DFT results

Crystal & Symmetry & Case & Theory & Remark & Result \\
\hline
monoclinic ethenetetracarbonitrile & P2$_1$/c & at 0.5 GPa & HSEsol & - & theoretical minimum direct band gap 2.980 eV \\
tetragonal NbTaC$_2$ & P4mm & - & r2SCAN & - & density of states within about 0.4 eV of the Fermi energy 0.303 states/eV per atom \\
monoclinic PbSn$_5$S$_6$ & C2/m & - & MACE-MPA-0 (machine-learned potential) & - & formation energy per atom -0.43 eV atom⁻¹ \\
AuC4N3 & Ima2 & - & r2SCAN+D3(BJ) & doubtful: it relaxed to a cell whose proportions differ from the given one's by over 8% & atomic volume 14.8 Å3/atom \\